monoclinic Cu5Pt7 [#5] by r²SCAN → lattice constant a 8.920 Å, lattice constant b 8.126 Å, lattice constant c 4.664 Å